First-principles data

r2SCAN meta-GGA run on BaFeN3 [Cmcm] (remark: elastically unstable) finished: density ρ = 5.15 g/cm^3
r2SCAN meta-GGA run on rhombohedral Cs2KNpF6 [R-3m] finished: density ρ = 4.78 g/cm^3
r2SCAN+U run on Ba2Cu3CmO6 [P4/mmm] finished: density ρ = 7.45 g/cm^3, total magnetic moment = 0.00 μB per formula unit, formation energy with SOC = -2.115 eV per atom
r2SCAN meta-GGA run on Ba4Ta2O9 [C2/c] finished: density ρ = 7.02 g/cm^3
r2SCAN meta-GGA run on monoclinic AgTa(PO4)2 [C2/m] (remark: elastically unstable) finished: density ρ = 4.37 g/cm^3
r2SCAN meta-GGA run on cubic Ca8Rh [Fm-3m] finished: density ρ = 2.00 g/cm^3
r2SCAN+rVV10 run on Ba6PN2 [C2/m] finished: density ρ = 4.15 g/cm^3
r2SCAN+rVV10 run on orthorhombic Ca4SiN [Cmcm] (remark: elastically unstable) finished: density ρ = 2.25 g/cm^3